a Si dangling bond (backed by three N) near the interface of SiO2 on Si3N4 (6.8 Å into the a-Si$_3$N$_4$ from interface 1) was studied in HISS (remark: one site in one model; a lower state of another sort isn't counted; the same calculation in HSE06 missed its lab check), where its thermodynamic transition level ε(+1/-1) relative to the valence band maximum of amorphous Si$_3$N$_4$ equals 4.06 eV.